[HSE] MgPSe3, S_Se defect in a sheet, 1 in 24: ionisation energy = 6.60 eV
[r2SCAN+D4] BiK2Rb(11-20) surface in P-6m2, 9.3 Å film: ionisation energy = 2.66 eV
[HISS] Ba3IrO6 in C2/m, (010) surface, 9.0 Å film (remark: not the ground state; doubtful: the cells may differ in a second way, such as a distortion that only some of them made, so their differences needn't come from the stated change): ionisation energy = 5.74 eV
[HSE] CaO3Sr2(10-10) surface in P-3m1, 12.3 Å film: ionisation energy = 3.74 eV
[DFT-LDA] O5PV, neutral vanadium-on-P antisite in a sheet, 28-atom cell: ionisation energy = 8.04 eV
[AM05] ordered PbS0.5Se0.25Te0.25(10-10) surface in R-3m, 5.0 Å film: ionisation energy = 4.75 eV
[GGA-PBEsol] AuRbS2(100) surface in Cmcm, 14.2 Å film: ionisation energy = 4.38 eV
[GGA-PBEsol] As2Ga3P(110) surface in C2221, 10.6 Å film: ionisation energy = 5.06 eV